Calculated properties

Calculations on an Na atom occupying an Pd site in amorphous Pd80Si20 (mean across local environments, one per site) with PBEsol on r²SCAN geometries (remark: not checked against measurements; a learned potential made the glass) yield a substitution energy (against bulk Na and bulk Pd) of 0.82 eV.
Calculations on Zn diffusion in bulk fcc Ir with r²SCAN (remark: this method missed its lab check) yield a migration barrier of the pair of substitutional Zn and a vacancy on Ir sites of 2.48 eV.
With PBEsol on r²SCAN+rVV10 geometries, we obtain for a vacuum-separated ZrO2 (001) slab containing 6 cation planes and constructed from the non-centrosymmetric orthorhombic structure (space group Pca2_1) (polar axis [001], coverage of 2 H2O per 27 Å² on each face, with 1 H⁺ per 27 Å² shifted from the positive face to the negative face) (remark: not checked against measurements; rough, as the bare film leaves this phase) an energy change from the bare film (per cell, taking up H2O, negative if favorable) of -5.537 eV.
With RPBE//r²SCAN+rVV10, we obtain for the clean Ru(10-10) surface after uptake of 2.2 I atoms/nm² (0.92 nm² surface cell) (remark: r2SCAN+rVV10 missed its lab check on level shifts; r2SCAN+rVV10's magnetism here may be an artefact) a work function of 4.55 eV and a change in work function from the unmodified surface of -0.02 eV.
Calculations on the homogeneous gas reaction Sn(CH3)4 + CF3 → Sn(CH2)(CH3)3 + CHF3 (abstraction route) with transition-state theory with Eckart tunneling on PBE0-D3(BJ)//ωB97X-D3(BJ) yield a log10 of the rate constant in cm³ molecule⁻¹ s⁻¹ (100 °C, high-pressure limit) of -16.3, a log10 of the rate constant in cm³ molecule⁻¹ s⁻¹ (200 °C, high-pressure limit) of -15.8, a log10 of the rate constant in cm³ molecule⁻¹ s⁻¹ (300 °C, high-pressure limit) of -15.4 and a log10 of the rate constant in cm³ molecule⁻¹ s⁻¹ (400 °C, high-pressure limit) of -15.1.
With BEEF-vdW on rev-vdW-DF2 geometries, we obtain for an ordered monolayer of the alkene C12H7F17 (Si-H* + R-CH=CH2 → Si-CH2CH2R*, R = 1H,1H,2H,2H-perfluorodecyl) on Si(110), with one H on each top Si atom (3.19 molecules per nm², 2 per cell) (remark: not checked against measurements) a reaction energy per molecule (from the uncoated surface and the gas, negative if favourable) of -2.01 eV.
With r²SCAN on HSE06 geometries, we obtain for the (C(Si)–Li(i)) defect complex in α-quartz SiO2 in P3_221 (charge 0, spin 1/2, about C1 symmetry, nucleus: C with 3 O at 1.32 to 1.40 Å, part of the defect and with the most spin) (remark: in a test radical the isotropic part was over 25% off the all-electron value) an isotropic ¹³C hyperfine coupling a of 522 MHz and an axial ¹³C hyperfine coupling b (A∥ = a + 2b) of 74.7 MHz.
With r²SCAN, we obtain for a free-standing 1.28 nm diameter [110] nanowire of Al3Hf in I4/mmm (D022 structure, 42 atoms per repeat, as Al31Hf11) (remark: not checked against measurements) an excess energy over the bulk crystal (0 K, surplus atoms referred to Hf metal) of 0.628 eV/atom and an excess energy per nominal surface area (0 K, surplus atoms referred to Hf metal) of 1.90 J/m².
With optB86b-vdW on r²SCAN geometries, we obtain for vacancy-mediated migration of Rh in OsAl in Pm-3m (replacing osmium, with an osmium-site vacancy as its partner) (remark: the same calculation in r2SCAN missed its lab check) an activation energy of diffusion at a fixed vacancy concentration of 2.78 eV.
With r²SCAN+rVV10 on rev-vdW-DF2 geometries, we obtain for an ordered monolayer of the thiol C12H26S (R-SH → RS* + H*, R = dodecyl, H* on a surface anion) on unmodified RuO2 (110) surface (5.1 molecules/nm², 2 per cell) (remark: this kind of calculation missed its lab check; r2SCAN+rVV10's magnetism here may be an artefact; such changes were mostly too negative; a packing that reacted further is lower, so the layer may not last; without spin, though the layer may be magnetic) a change in work function on coating of -2.14 eV.
Calculations on a Zn atom (bonded to 4 O at 1.91 to 2.22 Å) in amorphous Ga-Zn oxide (Ga:Zn = 1:1) (defect-free, quenched sample 6) with HSE06 on r²SCAN geometries (remark: such values missed their lab check; a learned potential made the glass) yield a quadrupole coupling C_Q of ⁶⁷Zn of 30.8 MHz.
With transition-state theory with Eckart tunneling on CCSD(T)//ωB97X-D3(BJ), we obtain for the gas-phase reaction SiH2ClF + HF → SiH2F2 + HCl (remark: the same calculation in ωB97M-V missed its lab check on rates) a log10 of the rate constant in cm³ molecule⁻¹ s⁻¹ (100 °C, high-pressure limit) of -27.5, a log10 of the rate constant in cm³ molecule⁻¹ s⁻¹ (200 °C, high-pressure limit) of -24.4, a log10 of the rate constant in cm³ molecule⁻¹ s⁻¹ (300 °C, high-pressure limit) of -22.4 and a log10 of the rate constant in cm³ molecule⁻¹ s⁻¹ (400 °C, high-pressure limit) of -20.9.
Calculations on the gas-phase oxygen transfer Ir(C2H4)(acac) + N2O → IrO(C2H4)(acac) + N2 (acac: acetylacetonate) with PW6B95-D3(BJ)//ωB97X-D3(BJ) (remark: the same calculation in ωB97M-V missed its lab check on activation energies; spin-contaminated; strong spin-orbit coupling is left out; a far lower saddle may exist) yield an activation enthalpy at 298 K (from separated reactants, singlet path) of -10.0 kJ/mol.
Calculations on P(Se) in ordered Mg0.25Zn0.75Se in P-43m (chemically ordered alloy) with r²SCAN yield a Bader charge of the P atom (defect charge +2) of -0.42 e, a Bader charge of the P atom (defect charge +1) of -0.74 e and a Bader charge of the P atom (defect charge -1) of -1.22 e.
With DD-PBE0 on HSE06 geometries, we obtain for the (Cl(O)–O(i)) defect complex in alpha-Al2O3 (charge 0, spin 1/2, about C1 symmetry, nucleus: Cl with 4 Al at 2.16 to 2.31 Å, part of the defect, 3.12 Å from the atom with the most spin) (remark: this charge is never the stable one) a quadrupole coupling eQVzz/h of ³⁵Cl of 13.2 MHz and a net spin on the atom (in its Voronoi cell) of -0.003 electrons.
Calculations on a shorted capacitor of wurtzite ZnO (0001) between RhAl(110) electrodes (8 cation planes thick, CsCl-type RhAl strained to fit the film, abrupt single-domain model) with PBEsol with a finer k-mesh on r²SCAN+rVV10 geometries (remark: the same calculation in HSE06 missed its lab check; the electrode is strained by up to 6.0%; carriers spilled into the film in r2SCAN+rVV10, so barriers and fields reflect a pinned band edge, not the interface) yield an electron barrier (interface that the polarization points away from) of -0.99 eV, an electron barrier (interface that the polarization points toward) of 0.01 eV, a hole barrier (interface that the polarization points away from) of 1.69 eV and a hole barrier (interface that the polarization points toward) of 0.69 eV.